* Pd5SnSb [P4/mmm]: r2SCAN DOS at EF with SOC 0.39 per eV per atom
* Ni1 Sb4 Sn1 Ti10 [I422]: r2SCAN absorption cross section per unit volume of a small sphere in water from 400 to 700 nm 15 μm²/μm³, absorption cross section per unit volume of a small sphere in water from 700 to 1350 nm 6.2 μm²/μm³